Relaxed structures from a DFT study of interstitial O near the interface of orthorhombic Hf0.5Zr0.5O2(100) on amorphous SiO2

They can include metastable forms and reference structures, such as a clean host or a free molecule. Learned potentials proposed many of the starting structures, and made any amorphous part.

A periodic cell (Hf25O175Si37Zr25, charge +2), relaxed in r2SCAN:
262
Lattice="11.3069 0 0 0.0483 11.343 0 0 0 25.8547" pbc="T T T"
O 2.778 6.005 0.042
O 10.926 5.46 0.12
O 9.726 7.916 0.104
O 11.126 10.257 0.128
O 6.754 1.122 0.183
O 9.337 1.962 0.297
O 4.726 7.802 0.254
O 7.192 8.822 0.258
O 2.439 10.803 0.291
O 4.854 4.21 0.414
Zr 2.418 1.795 0.937
Zr 9.138 4.186 1.006
Hf 1.324 4.947 1.205
Zr 4.594 5.956 1.244
Hf 5.906 2.85 1.343
Zr 0.052 8.59 1.326
Zr 6.867 10.755 1.275
Hf 10.479 0.624 1.421
Hf 8.175 7.415 1.423
Hf 3.675 9.56 1.368
O 8.799 10.764 1.739
O 4.265 1.617 1.783
O 10.962 3.663 1.788
O 6.542 6.236 1.824
O 1.995 8.493 1.819
O 7.708 3.394 2.416
O 0.944 1.077 2.471
O 2.023 3.385 2.488
O 3.053 5.591 2.52
O 8.874 5.664 2.549
O 5.385 10.153 2.494
O 9.859 7.974 2.592
O 6.505 1.103 2.743
O 0.624 6.362 2.723
O 4.214 7.928 2.745
O 11.046 10.245 2.709
O 5.27 4.084 3.006
O 7.484 8.672 2.976
O 3.055 10.766 3.014
O 9.787 1.635 3.115
Zr 4.686 0.608 3.698
Zr 0.22 2.844 3.652
Zr 7.041 5.154 3.669
Zr 2.456 7.398 3.671
Zr 9.271 9.735 3.756
Hf 7.968 1.858 4.035
Hf 3.444 4.098 4.028
Hf 10.28 6.372 4.026
Hf 5.697 8.627 4.05
Hf 1.259 10.934 4.017
O 3.512 2.039 4.467
O 10.356 4.308 4.467
O 5.837 6.564 4.488
O 1.265 8.841 4.459
O 8.076 11.141 4.525
O 0.509 1.311 5.049
O 7.299 3.603 5.054
O 2.785 5.84 5.052
O 9.579 8.132 5.081
O 5.068 10.388 5.071
O 1.685 3.586 5.237
O 8.491 5.872 5.204
O 6.173 1.343 5.326
O 3.947 8.118 5.296
O 10.741 10.416 5.279
O 0.251 6.568 5.633
O 4.683 4.28 5.715
O 6.985 8.854 5.699
O 2.493 11.121 5.706
O 9.187 2.061 5.751
Zr 2.314 1.844 6.329
Zr 9.105 4.124 6.324
Zr 4.583 6.376 6.325
Zr 0.082 8.671 6.306
Zr 6.858 10.945 6.338
Hf 8.132 7.457 6.635
Hf 10.365 0.668 6.653
Hf 5.854 2.922 6.697
Hf 1.362 5.162 6.663
Hf 3.66 9.725 6.657
O 10.954 4.013 7.147
O 6.442 6.255 7.107
O 1.931 8.601 7.124
O 4.148 1.764 7.197
O 8.691 10.859 7.175
O 0.836 1.156 7.607
O 9.916 7.976 7.648
O 7.633 3.467 7.721
O 3.134 5.695 7.671
O 5.425 10.261 7.693
O 8.788 5.722 7.848
O 11.038 10.251 7.844
O 1.995 3.428 7.948
O 4.282 8.011 7.878
O 6.54 1.193 7.98
O 0.745 6.298 8.318
O 7.524 8.578 8.338
O 9.771 1.786 8.421
O 5.233 3.988 8.424
O 3.071 10.852 8.386
Zr 2.51 7.46 8.908
Zr 9.221 9.764 8.926
Zr 4.765 0.671 9.009
Zr 0.187 2.916 8.985
Zr 6.948 5.251 8.951
Hf 10.221 6.449 9.212
Hf 1.226 10.847 9.177
Hf 5.704 8.731 9.328
Hf 7.943 1.956 9.384
Hf 3.425 4.055 9.394
O 1.2 8.787 9.65
O 5.695 6.634 9.686
O 10.309 4.383 9.825
O 3.534 1.994 10.011
O 8.287 11.303 9.974
O 0.641 1.245 10.113
O 9.611 8.183 10.248
O 2.723 5.849 10.261
O 5.144 10.49 10.29
O 7.302 3.728 10.419
O 8.415 6.005 10.418
O 10.718 10.411 10.386
O 3.894 8.232 10.548
O 6.191 1.479 10.644
O 1.609 3.568 10.653
O 7.033 8.981 10.946
O 11.32 6.572 11.028
O 4.665 4.328 11.063
O 2.242 10.851 11.137
O 9.169 2.229 11.154
Zr 9.035 4.308 11.527
Zr 4.443 6.437 11.478
Zr 0.148 8.696 11.483
Zr 2.179 1.563 11.556
Hf 9.998 0.431 11.702
Zr 6.738 10.982 11.726
Hf 1.226 5.288 11.892
Hf 8.242 7.589 11.867
Hf 5.891 3.065 12.149
O 6.379 6.424 12.163
O 1.851 8.242 12.291
Hf 3.36 9.545 12.361
O 10.864 4.011 12.527
O 0.277 1.496 12.606
O 8.466 11.137 12.618
O 3.009 5.819 12.863
O 9.897 8.209 12.901
O 3.471 0.952 12.989
O 8.771 5.835 13.017
O 10.978 10.352 12.975
O 5.194 10.392 13.136
O 6.077 1.286 13.164
O 7.438 3.841 13.235
O 4.609 7.785 13.198
O 1.874 3.274 13.315
Si 0.257 2.877 13.432
O 7.29 8.331 13.54
O 4.504 3.415 13.585
Si 6.103 7.283 13.588
Si 4.8 0.506 13.831
O 0.798 5.867 13.805
Si 10.34 9.297 14.055
Si 7.797 5.179 14.171
O 2.699 9.873 14.207
Si 3.149 3.502 14.429
Si 2.279 6.127 14.362
O 6.476 6.059 14.626
O 10.93 2.623 14.842
O 0.314 8.712 14.828
O 2.884 4.884 15.21
O 2.551 7.449 15.219
Si 1.876 8.928 15.217
O 9.201 9.611 15.156
O 4.761 0.662 15.451
O 2.86 2.333 15.509
O 8.668 4.963 15.501
O 0.308 0.222 15.952
Si 11.004 1.695 16.17
Si 4.099 1.82 16.415
O 9.509 7.336 16.414
O 9.469 1.507 16.627
O 5.06 3.136 16.561
Si 9.197 8.918 16.643
Si 9.414 5.753 16.721
O 1.778 9.534 16.731
O 10.813 4.985 17.006
O 0.539 2.574 17.228
Si 0.52 10.462 17.16
O 7.503 3.062 17.361
O 7.772 9.101 17.445
O 10.438 9.635 17.424
Si 6.041 3.576 17.774
O 3.676 1.394 17.926
Si 8.701 2.147 17.894
Si 11.119 3.765 18.045
O 6.104 5.16 18.134
O 8.66 5.576 18.122
O 0.82 11.321 18.501
O 9.78 3.077 18.686
O 8.076 0.943 18.754
Si 7.068 8.88 18.922
Si 7.349 5.789 19.002
O 5.554 2.77 19.09
O 0.798 4.261 19.199
O 5.454 9.034 19.22
O 7.304 7.349 19.347
Si 4.258 1.855 19.389
O 1.281 6.865 19.607
O 7.789 9.923 19.924
Si 8.44 0.026 20.026
Si 0.31 10.94 19.987
O 0.575 9.366 20.111
O 4.716 0.546 20.198
O 10.062 11.209 20.155
Si 1.161 5.384 20.261
O 3.305 2.67 20.44
O 7.481 4.98 20.39
O 3.071 8.662 20.445
Si 1.533 8.172 20.54
Si 4.674 8.769 20.637
O 2.58 5.092 20.966
O 1.002 0.475 21.112
O 7.955 0.806 21.332
O 5.062 4.433 21.27
O 5.178 7.418 21.39
Si 3.56 3.924 21.462
O 0.049 5.42 21.461
Si 6.605 4.593 21.682
O 5.022 9.915 21.736
Si 4.665 0.147 21.769
O 1.008 7.775 22.035
O 7.178 3.213 22.267
O 3.234 0.415 22.427
Si 7.214 1.622 22.466
Si 1.658 0.677 22.554
O 5.731 1.004 22.639
Si 0.358 6.436 22.678
O 6.641 5.784 22.799
Si 5.511 6.938 22.89
O 3.375 3.658 23.067
O 1.367 2.15 23.18
O 1.546 5.849 23.625
O 4.198 6.345 23.649
O 10.303 6.603 23.564
O 1.125 10.958 23.647
O 8.105 1.426 23.819
O 6.042 8.184 23.811
Si 2.487 2.848 24.154
Si 2.777 6.57 24.371
O 2.703 8.257 24.372
O 1.323 8.646 24.583
O 3.306 1.73 24.984
Si 9.999 6.524 25.142
Si 1.083 11.009 25.244
Si 7.95 1.963 25.302
Si 5.773 8.729 25.287
O 0.756 7.663 25.424
O 1.848 3.558 25.552
O 7.445 3.457 25.677
O 8.56 5.851 25.675
O 5.196 10.192 25.722
O 0.604 1.163 25.791

A periodic cell (Hf25O175Si37Zr25, charge +2), relaxed in r2SCAN:
262
Lattice="11.3069 0 0 0.0483 11.343 0 0 0 25.8547" pbc="T T T"
O 6.694 1.082 0.165
O 2.658 6.124 0.194
O 4.623 7.836 0.186
O 9.254 1.914 0.306
O 7.107 8.81 0.333
O 2.379 10.881 0.343
O 0.124 6.654 0.415
O 4.769 4.178 0.488
Zr 2.402 1.86 0.978
Zr 9.035 4.106 0.959
Hf 0.975 4.893 0.977
Zr 0.077 8.646 1.005
Zr 4.553 5.991 1.219
Zr 6.843 10.742 1.292
Hf 10.463 0.641 1.424
Hf 5.86 2.805 1.381
Hf 8.223 7.417 1.413
Hf 3.594 9.564 1.396
O 8.789 10.753 1.728
O 4.236 1.561 1.793
O 10.846 3.659 1.844
O 6.499 6.243 1.837
O 1.903 8.481 1.908
O 7.673 3.326 2.434
O 1.996 3.449 2.439
O 0.946 1.108 2.473
O 9.97 7.934 2.493
O 5.354 10.13 2.491
O 8.839 5.639 2.583
O 11.072 10.24 2.622
O 6.49 1.056 2.747
O 3.302 5.612 2.693
O 4.177 7.965 2.724
O 0.737 6.078 2.959
O 7.514 8.655 3.006
O 3.029 10.748 3.036
O 9.786 1.601 3.135
O 5.301 3.915 3.089
Zr 2.412 7.321 3.648
Zr 4.67 0.578 3.707
Zr 0.247 2.865 3.655
Zr 7.025 5.119 3.658
Zr 9.309 9.697 3.68
Hf 7.965 1.821 4.035
Hf 3.431 4.091 4.04
Hf 10.301 6.328 3.985
Hf 5.686 8.585 4.025
Hf 1.226 10.902 3.998
O 3.474 1.997 4.466
O 10.313 4.253 4.505
O 5.826 6.533 4.497
O 1.261 8.813 4.504
O 8.084 11.09 4.517
O 0.501 1.295 5.048
O 9.578 8.108 5.037
O 7.3 3.572 5.077
O 2.753 5.819 5.143
O 5.061 10.352 5.067
O 1.672 3.563 5.244
O 8.472 5.848 5.218
O 10.728 10.399 5.247
O 6.163 1.306 5.326
O 3.954 8.086 5.303
O 4.676 4.258 5.737
O 0.184 6.534 5.702
O 6.956 8.817 5.722
O 2.473 11.089 5.715
O 9.161 2.022 5.772
Zr 2.311 1.811 6.312
Zr 9.104 4.106 6.305
Zr 4.575 6.352 6.319
Zr 0.076 8.637 6.271
Zr 6.863 10.899 6.307
Hf 10.365 0.643 6.623
Hf 8.137 7.423 6.599
Hf 3.651 9.693 6.636
Hf 5.863 2.896 6.685
Hf 1.358 5.146 6.664
O 6.44 6.239 7.122
O 1.925 8.566 7.141
O 4.146 1.743 7.2
O 10.95 3.981 7.166
O 8.691 10.836 7.171
O 0.828 1.136 7.614
O 9.895 7.964 7.644
O 7.631 3.446 7.738
O 3.143 5.664 7.713
O 5.417 10.243 7.7
O 11.043 10.223 7.825
O 8.79 5.7 7.852
O 4.279 7.994 7.894
O 6.537 1.169 7.981
O 1.995 3.401 7.95
O 0.752 6.28 8.345
O 9.77 1.754 8.432
O 5.243 3.969 8.431
O 7.52 8.569 8.359
O 3.069 10.834 8.383
Zr 6.947 5.236 8.932
Zr 2.506 7.436 8.895
Zr 9.221 9.753 8.894
Zr 4.757 0.648 8.99
Zr 0.178 2.901 8.966
Hf 1.219 10.854 9.147
Hf 10.219 6.439 9.192
Hf 5.702 8.722 9.309
Hf 7.936 1.943 9.361
Hf 3.426 4.053 9.364
O 5.698 6.633 9.697
O 1.218 8.788 9.668
O 10.325 4.381 9.838
O 3.538 1.984 10.001
O 8.274 11.281 9.973
O 0.625 1.233 10.129
O 9.618 8.174 10.248
O 2.73 5.837 10.274
O 5.114 10.468 10.33
O 7.306 3.716 10.427
O 8.421 5.995 10.41
O 10.717 10.401 10.367
O 6.195 1.465 10.643
O 1.611 3.556 10.645
O 3.888 8.22 10.564
O 0.034 6.583 11.031
O 7.026 8.968 10.972
O 9.174 2.222 11.149
O 4.672 4.318 11.062
O 2.26 10.866 11.103
Zr 2.187 1.573 11.534
Zr 9.046 4.296 11.514
Zr 4.465 6.415 11.472
Zr 0.135 8.706 11.457
Hf 10.025 0.444 11.676
Zr 6.769 10.99 11.715
Hf 8.259 7.569 11.837
Hf 1.234 5.272 11.864
Hf 5.912 3.063 12.128
O 6.405 6.402 12.169
Hf 3.443 9.588 12.241
O 1.891 8.29 12.279
O 10.873 4.006 12.534
O 0.282 1.491 12.628
O 8.501 11.137 12.612
O 3.006 5.826 12.848
O 9.895 8.21 12.892
O 11 10.339 12.948
O 3.491 0.938 12.966
O 8.797 5.835 13.003
O 5.215 10.389 13.145
O 6.102 1.284 13.16
O 7.456 3.839 13.241
O 4.635 7.771 13.19
O 1.891 3.28 13.295
Si 0.275 2.879 13.438
O 7.301 8.337 13.533
O 4.521 3.412 13.576
Si 6.122 7.268 13.583
Si 4.819 0.512 13.819
O 0.802 5.891 13.788
Si 10.347 9.3 14.033
O 2.683 9.852 14.106
Si 7.837 5.176 14.162
Si 2.287 6.13 14.344
Si 3.162 3.507 14.409
O 6.527 6.07 14.637
O 0.324 8.715 14.807
O 10.998 2.67 14.877
O 9.225 9.636 15.141
O 2.891 4.889 15.192
O 2.566 7.453 15.197
Si 1.891 8.927 15.165
O 4.761 0.669 15.441
O 2.864 2.343 15.493
O 8.731 4.975 15.482
O 0.359 0.268 15.964
Si 11.051 1.737 16.2
Si 4.108 1.84 16.395
O 9.547 7.361 16.399
O 5.075 3.154 16.526
O 9.511 1.535 16.637
Si 9.241 8.945 16.629
Si 9.458 5.776 16.703
O 1.834 9.566 16.666
O 10.852 5.014 17.027
Si 0.581 10.482 17.141
O 0.563 2.603 17.289
O 7.519 3.087 17.321
O 7.816 9.15 17.421
O 10.499 9.651 17.396
Si 6.058 3.605 17.732
O 3.683 1.442 17.912
Si 8.712 2.179 17.883
Si 11.129 3.802 18.087
O 6.119 5.192 18.08
O 8.677 5.606 18.088
O 0.916 11.293 18.5
O 8.068 0.982 18.74
O 9.771 3.118 18.692
Si 7.358 5.825 18.949
Si 7.089 8.925 18.885
O 5.574 2.82 19.062
O 5.471 9.094 19.178
O 0.768 4.303 19.271
O 7.305 7.386 19.284
Si 4.277 1.907 19.368
O 1.266 6.899 19.684
O 7.814 9.95 19.902
Si 8.47 0.054 19.995
Si 0.352 10.963 19.98
O 10.097 11.239 20.054
O 4.729 0.584 20.155
O 0.62 9.401 20.184
O 7.496 5.023 20.34
Si 1.153 5.418 20.338
O 3.348 2.73 20.432
O 3.115 8.636 20.492
Si 1.557 8.194 20.622
Si 4.717 8.823 20.608
O 2.589 5.133 21.011
O 1.002 0.529 21.104
O 8.017 0.816 21.322
O 5.094 4.503 21.281
O 5.34 7.501 21.338
Si 3.593 3.974 21.473
Si 6.654 4.617 21.643
O 0.061 5.452 21.553
Si 4.689 0.197 21.729
O 5.059 9.967 21.706
O 1.022 7.813 22.119
O 7.233 3.237 22.207
O 3.261 0.456 22.385
Si 7.252 1.646 22.432
Si 1.687 0.71 22.538
O 5.753 1.067 22.578
O 6.747 5.812 22.771
Si 0.293 6.5 22.761
Si 5.723 7.046 22.819
O 3.423 3.699 23.071
O 1.411 2.184 23.156
O 4.327 6.391 23.567
O 10.255 6.695 23.635
O 1.192 10.98 23.637
O 8.087 1.43 23.804
O 3.482 7.498 23.757
O 6.133 8.241 23.828
O 1.387 5.991 23.857
Si 2.519 2.883 24.141
Si 2.185 7.043 24.801
O 3.326 1.769 24.992
Si 10.06 6.401 25.234
O 1.55 8.46 25.166
Si 1.076 11.117 25.224
Si 7.882 1.926 25.294
Si 5.732 8.761 25.303
O 1.865 3.6 25.502
O 10.572 4.721 25.476
O 7.354 3.421 25.655
O 5.141 10.214 25.718
O 0.601 1.262 25.789
O 8.551 5.891 25.83
O 9.617 7.995 25.792
O 11.051 10.381 25.835

A periodic cell (Hf25O175Si37Zr25, charge +2), relaxed in r2SCAN:
262
Lattice="11.3069 0 0 0.0483 11.343 0 0 0 25.8547" pbc="T T T"
O 10.046 7.769 0.138
O 6.767 1.084 0.182
O 2.79 6.101 0.186
O 5.001 7.653 0.229
O 7.39 8.792 0.153
O 11.307 10.124 0.152
O 9.347 1.916 0.296
O 4.883 4.186 0.394
O 2.533 10.94 0.383
Zr 2.431 1.777 0.934
Zr 9.144 4.136 1.005
Hf 3.652 9.346 1.075
Hf 1.322 4.907 1.193
Hf 5.919 2.811 1.332
Zr 4.639 5.882 1.311
Zr 6.87 10.688 1.27
Hf 10.482 0.575 1.419
Hf 8.215 7.384 1.412
Zr 0.079 8.56 1.472
O 8.827 10.722 1.725
O 4.263 1.643 1.783
O 10.949 3.648 1.803
O 6.609 6.221 1.867
O 1.976 8.45 1.87
O 7.703 3.359 2.416
O 5.33 10.1 2.4
O 0.927 1.047 2.469
O 2.007 3.355 2.477
O 8.918 5.62 2.527
O 3.032 5.544 2.573
O 0.569 6.386 2.632
O 9.81 7.965 2.632
O 6.496 1.045 2.729
O 4.219 7.857 2.664
O 11.04 10.2 2.728
O 7.452 8.703 2.901
O 5.268 4.112 2.972
O 3.038 10.732 3.034
O 9.781 1.597 3.098
Zr 4.626 0.531 3.635
Zr 0.214 2.8 3.652
Zr 7.059 5.137 3.673
Zr 2.496 7.374 3.68
Zr 9.248 9.715 3.782
Hf 7.947 1.827 4.028
Hf 3.444 4.062 4.039
Hf 10.285 6.338 4.029
Hf 5.675 8.616 3.987
Hf 1.289 10.899 4.014
O 3.513 2.003 4.461
O 10.367 4.284 4.467
O 5.836 6.551 4.47
O 1.247 8.799 4.451
O 8.069 11.125 4.52
O 7.3 3.576 5.05
O 5.076 10.356 5.044
O 0.516 1.279 5.053
O 2.787 5.814 5.075
O 9.581 8.102 5.089
O 1.686 3.559 5.234
O 8.493 5.848 5.189
O 3.936 8.101 5.248
O 6.186 1.318 5.331
O 10.726 10.389 5.284
O 0.258 6.535 5.62
O 6.998 8.831 5.642
O 9.197 2.039 5.734
O 4.694 4.258 5.706
O 2.489 11.094 5.719
Zr 2.316 1.819 6.326
Zr 9.111 4.095 6.319
Zr 4.589 6.357 6.31
Zr 0.081 8.648 6.303
Zr 6.853 10.92 6.323
Hf 10.369 0.647 6.649
Hf 8.128 7.443 6.624
Hf 3.663 9.703 6.646
Hf 5.862 2.891 6.69
Hf 1.373 5.138 6.666
O 10.956 3.993 7.146
O 6.445 6.232 7.093
O 1.939 8.571 7.109
O 4.147 1.744 7.193
O 8.69 10.843 7.164
O 0.84 1.139 7.619
O 9.914 7.958 7.644
O 7.638 3.445 7.717
O 3.148 5.672 7.675
O 5.421 10.244 7.68
O 8.789 5.703 7.837
O 11.042 10.233 7.844
O 1.996 3.41 7.943
O 4.292 7.988 7.851
O 6.536 1.175 7.983
O 0.75 6.285 8.309
O 7.519 8.569 8.311
O 9.77 1.77 8.415
O 5.24 3.966 8.422
O 3.071 10.823 8.381
Zr 6.952 5.231 8.942
Zr 2.515 7.447 8.896
Zr 9.219 9.755 8.919
Zr 4.762 0.656 9.006
Zr 0.186 2.901 8.983
Hf 10.221 6.434 9.201
Hf 1.227 10.841 9.179
Hf 5.707 8.718 9.317
Hf 7.942 1.94 9.383
Hf 3.43 4.043 9.383
O 1.208 8.778 9.642
O 5.702 6.62 9.674
O 10.309 4.37 9.818
O 3.524 1.979 9.996
O 8.278 11.29 9.957
O 0.617 1.232 10.136
O 9.613 8.17 10.236
O 2.727 5.838 10.256
O 5.148 10.475 10.283
O 7.305 3.719 10.422
O 8.419 5.993 10.409
O 10.716 10.398 10.384
O 3.898 8.217 10.529
O 6.189 1.47 10.646
O 1.607 3.56 10.64
O 7.042 8.971 10.924
O 11.323 6.561 11.018
O 4.665 4.313 11.061
O 2.251 10.852 11.135
O 9.174 2.221 11.152
Zr 9.043 4.3 11.525
Zr 4.451 6.425 11.467
Zr 0.149 8.684 11.474
Zr 2.179 1.568 11.554
Hf 10.027 0.433 11.704
Zr 6.749 10.975 11.717
Hf 1.238 5.286 11.884
Hf 8.249 7.581 11.854
Hf 5.905 3.065 12.156
O 6.386 6.416 12.156
O 1.855 8.236 12.281
Hf 3.367 9.535 12.346
O 10.872 4.011 12.525
O 0.281 1.503 12.647
O 8.481 11.132 12.599
O 3.017 5.828 12.857
O 9.899 8.209 12.893
O 3.488 0.987 12.974
O 8.782 5.837 13.011
O 10.99 10.347 12.971
O 5.189 10.402 13.124
O 6.097 1.286 13.165
O 7.454 3.844 13.249
O 4.617 7.787 13.181
O 1.897 3.299 13.287
Si 0.281 2.899 13.447
O 7.292 8.338 13.518
O 4.528 3.432 13.597
Si 6.11 7.284 13.576
Si 4.806 0.518 13.819
O 0.804 5.878 13.793
Si 10.34 9.297 14.048
Si 7.816 5.19 14.177
O 2.695 9.884 14.184
Si 3.159 3.521 14.419
Si 2.282 6.144 14.354
O 6.49 6.07 14.622
O 0.313 8.718 14.829
O 11.024 2.717 14.895
O 9.201 9.612 15.148
O 2.888 4.901 15.203
O 2.552 7.468 15.21
Si 1.875 8.947 15.205
O 4.754 0.68 15.437
O 2.84 2.345 15.487
O 8.69 5.007 15.514
O 0.342 0.309 15.985
Si 11.036 1.78 16.217
Si 4.076 1.83 16.397
O 9.515 7.37 16.477
O 9.478 1.591 16.601
O 5.011 3.166 16.556
Si 9.208 8.96 16.655
O 1.785 9.575 16.712
Si 9.394 5.787 16.767
O 10.785 5.023 17.099
Si 0.546 10.519 17.162
O 0.517 2.635 17.339
O 7.455 3.093 17.326
O 10.449 9.709 17.406
O 7.782 9.154 17.453
Si 5.996 3.598 17.769
O 3.649 1.379 17.898
Si 8.654 2.177 17.86
O 8.596 5.588 18.142
Si 11.049 3.804 18.15
O 6.054 5.173 18.172
O 0.822 0.01 18.517
O 8.023 0.943 18.677
O 9.69 3.093 18.718
Si 7.057 8.924 18.918
Si 7.295 5.82 19.034
O 5.516 2.761 19.066
O 5.437 9.074 19.191
O 7.278 7.391 19.342
Si 4.222 1.841 19.363
O 0.626 4.299 19.385
O 1.219 6.888 19.683
O 7.772 9.968 19.931
Si 8.421 0.078 19.976
O 0.481 9.362 20.018
Si 0.288 10.951 19.971
O 10.049 11.291 20.073
O 4.712 0.546 20.173
O 3.231 2.634 20.399
Si 1.163 5.424 20.371
O 3.027 8.74 20.389
O 7.418 5.057 20.452
Si 1.491 8.245 20.526
Si 4.637 8.795 20.594
O 2.656 5.119 20.87
O 0.975 0.362 21.183
O 7.978 0.902 21.272
O 5.048 4.272 21.257
O 5.106 7.421 21.332
Si 3.515 3.886 21.421
Si 4.683 0.154 21.746
Si 6.543 4.587 21.72
O 0.246 5.49 21.72
O 5.007 9.915 21.714
O 0.996 7.974 22.062
O 7.211 3.252 22.322
O 3.264 0.451 22.411
Si 7.238 1.651 22.453
Si 1.683 0.597 22.596
O 5.761 1.012 22.6
Si 0.385 6.675 22.806
O 6.413 5.748 22.852
Si 5.382 6.998 22.867
O 3.232 3.71 23.022
O 9.825 9.884 23.021
O 1.339 2.058 23.223
O 8.645 9.665 23.16
O 3.988 6.682 23.639
O 10.233 6.721 23.559
O 6.12 8.191 23.71
O 1.274 10.827 23.706
O 8.12 1.398 23.804
O 1.412 6.447 24.024
Si 2.45 2.843 24.143
Si 2.781 7.034 24.674
O 3.327 1.774 24.973
Si 9.971 6.409 25.11
O 2.722 8.559 25.188
Si 5.951 8.65 25.221
Si 7.962 1.917 25.295
Si 1.187 10.987 25.291
O 1.83 3.571 25.534
O 5.318 10.089 25.646
O 7.472 3.421 25.664
O 8.519 5.878 25.676
O 0.595 1.119 25.778
O 10.903 5.291 25.839
